1. 20 nm Si with [P] = 4×10²⁰ cm⁻³ on a background of [In] = 1×10¹⁸ cm⁻³ (anneal: 1200 °C, 0.06 s): VASP (LDA) drive-in 22.1 nm, sheet resistance 191 Ω/sq, slope at the junction 2.54 nm/decade, active dopant at the surface 33.0 10¹⁹ cm⁻³
2. 20 nm of Si with 1×10²¹ cm⁻³ P on 1×10¹⁸ cm⁻³ B, after 0.0015 s at 1250 °C: VASP (r2SCAN) with the Fermi model drive-in 10.4 nm, sheet resistance 200 Ω/sq, slope at the junction 0.894 nm/decade, active dopant at the surface 33.8 10¹⁹ cm⁻³